Computed values

## Tl<sub>2</sub>Zr(BO<sub>3</sub>)<sub>2</sub> [P6<sub>3</sub>, #173]
r2SCAN+rVV10 results
formation energy: -2.5 eV atom⁻¹

## Ba2PtO2 [I4/mmm]
HSE06 results
calculated minimum direct band gap: 1.57 eV
density: 8.24 g/cm³
formation energy with respect to competing phases: 12 meV atom⁻¹

## BaZn(CO<sub>3</sub>)<sub>2</sub> [R-3, #148]
PBE0 results
calculated E<sub>g</sub>: 6.7 eV

## SnSe [Cmc2<sub>1</sub>, #36]
vdW-DF-cx results
density: 6.29 g/cm³
formation energy with respect to competing phases: 5 meV atom⁻¹
measured: SnSe (orthorhombic, Pnma): density 6.18 g/cm³

## Ge<sub>3</sub>Si<sub>2</sub>O<sub>10</sub> [P-6, #174]
PBE results
density: 2.16 g/cm³
formation energy with respect to competing phases: 33 meV atom⁻¹
atomization energy per atom: 5.47 eV atom⁻¹

## Mn<sub>2</sub>VO<sub>5</sub> [C2/c, #15]
r2SCAN+U results
largest altermagnetic splitting between spin-up and spin-down bands: 0.27 eV
average altermagnetic spin splitting: 0.080 eV
energy of the lowest non-altermagnetic order relative to the lowest altermagnetic order: 4.3 meV per magnetic atom

## AgCdF3 [R3c, No. 161]
HSE06 results
calculated E<sub>g</sub>: 3.1 eV

## Cs3AuO2 [P42/mnm]
r2SCAN+rVV10 results
net magnetization: 0.0 Bohr magnetons per atom